Simulation summary

| Formula | Case | Theory | d_O–C of the adsorbed species [Å] |
|---|---|---|---|
| CO2 adsorbed on Ru(0001) precovered with 9.8 O per nm² | 1.02 nm² cell | rev-vdW-DF2 | 1.17 |